Simulation summary

Crystal, System, Theory, Remark, Change in adsorption energy relative to the clean surface (positive = weaker binding) [eV]
atomic O adsorbed on Rh(211) precovered with 1.7 (Cp) per nm², 1.78 nm² cell, RPBE//rev-vdW-DF2, the same calculation in rev-vdW-DF2 missed its lab check on clean surfaces; the search may have missed a lower arrangement of the layer; the clean surface's cell may differ in width, -0.08
atomic H adsorbed on Mo(110) precovered with 1.7 PhEt per nm², "1.75 nm² cell, PhEt: ethylbenzene", r²SCAN+rVV10//rev-vdW-DF2, the same calculation in rev-vdW-DF2 missed its lab check on clean surfaces; the search may have missed a lower arrangement of the layer; the clean surface's cell may differ in width, 0.01
Ru(tmm)(CO)3 adsorbed on Ru(0001) precovered with 5.0 O per nm², "1.59 nm² cell, tmm: trimethylenemethane", r²SCAN+rVV10//rev-vdW-DF2, the same calculation in rev-vdW-DF2 missed its lab check on clean surfaces; an adsorbed state may be short-lived, 0.91
Ni(iPr-amd)2 adsorbed on Al/Ni-terminated NiAl(110) precovered with 0.6 iPr-amd per nm², "1.64 nm² cell, iPr-amd: N,N'-diisopropylacetamidinate", r²SCAN+rVV10//rev-vdW-DF2, the same calculation in rev-vdW-DF2 missed its lab check on clean surfaces; it binds differently on the clean surface, 1.08
Ir(EtCp)(chd) adsorbed on Ir(111) precovered with 7.4 O per nm², "1.61 nm² cell, chd: 1,3-cyclohexadiene", r²SCAN+rVV10//rev-vdW-DF2, "the same calculation in rev-vdW-DF2 missed its lab check on clean surfaces; includes a transfer of charge that depends on the cell, and is probably overstated; an adsorbed state may be short-lived; it binds differently on the clean surface", 0.31